Computed values

Q: What does r2SCAN ΔSCF on r2SCAN+rVV10 geometries give for a Br atom (bonded to 3 Ir of the surface; Br-surface Ir 2.60 to 2.62 Å) of reacted SiBr4 (split into Br2Si (on Ir and O) and 2 × Br (on Ir)) on Ir(111), with a quarter layer of O in fcc hollows (2×2) (coverage 0.98 per nm²) (remark: its lab check passed, but had no case like this; other products may be lower)?
A: The Br 3d5/2 BE (vs. EF, one-point calibration to experiment) is 68.99 eV.

Task: estimate the r2SCAN+rVV10 on rev-vdW-DF2 geometries result for an ordered monolayer of the alcohol C18H38O (R-OH → RO* + H*, R = octadecyl, H* on a surface anion) on bare (1-102) surface of α-Al2O3 (1-molecule cell, 4.11 molecules/nm²) (remark: not checked against measurements).
Answer: energy of reaction per attached molecule starting from the unfunctionalised substrate and the gas (negative if downhill) -3.48 eV